## amorphous LaAlO3, reaction Al-O + H2O → Al-OH + H-O of one molecule with one Al-O bond, at one 1.73 Å bond picked as typical, with the attacked Al bonded to 4 O, and the leaving O to 2 Al and 2 La at angles of 84°, 118° and 131° to the bond
PBE0-D3(BJ) on r2SCAN+rVV10 geometries results
remark: barely checked against measurements; a learned potential made the glass; other bonds change too; probably about 0.2 eV too low, to judge by coupled cluster on molecules; the search is unsure in glasses with a metal; includes the molecule's move from another atom, where it may react more easily; the attacked bond doesn't fully break
activation barrier (from the molecule's lowest state beside the bond): 1.46 eV

## magnesium oxide, Li_Mg–N_O pair, charge 0, spin 1, about C2v symmetry, nucleus: O with 6 Mg at 2.09 to 2.13 Å, 2.96 Å from the atom with the most spin, mean of 4 alike
r2SCAN on HSE06 geometries results
remark: in a test radical the isotropic part was over 25% off the all-electron value
isotropic ¹⁷O hyperfine coupling a: -2.99 MHz
axial ¹⁷O hyperfine coupling b (A∥ = a + 2b): -3.21 MHz

## sapphire (alumina), C_Al–Y_Al pair, charge 0, spin 1/2, about C1 symmetry, nucleus: O with 1 C at 1.38 Å, 2 Al at 1.94 to 2.17 Å and 1 Y at 2.29 Å, 1.38 Å from the atom with the most spin
HSE06 hybrid DFT results
principal ¹⁷O hyperfine value (smallest in size): 0.20 MHz
principal ¹⁷O hyperfine value (middle in size): -2.16 MHz
principal ¹⁷O hyperfine value (largest in size): -45.2 MHz
core-polarization part of the isotropic ¹⁷O hyperfine coupling: 9.42 MHz

## HZO (Pc), Sc_Hf–V_O pair, on the O site with 2 Hf + 2 Zr neighbours at a mean 2.19 Å, net spin 1 μB at charge -2 and 0 μB at charge -3, in a metastable form at charge -3
HSE06 hybrid DFT results
remark: the pair isn't bound at some charges; such values missed their lab check
relaxation energy (charge -2, from the geometry of charge -3): 0.74 eV
Huang Rhys factor (charge -2, from the geometry of charge -3): 17
effective phonon energy (charge -2, along the -2/-3 configuration coordinate): 33 meV
relaxation energy (charge -3, from the geometry of charge -2): 0.62 eV
Huang Rhys factor (charge -3, from the geometry of charge -2): 14
effective phonon energy (charge -3, along the -2/-3 configuration coordinate): 32 meV